crystal; space group; functional; atomic volume [Å³/atom]
monoclinic Sn7Ga8FeF40; #5; r2SCAN; 14
monoclinic RbSbS3; #4; r²SCAN+rVV10; 29
AlV2C MAX phase; -; PBEsol; 12
orthorhombic Al7Cu24Si; #44; r2SCAN; 12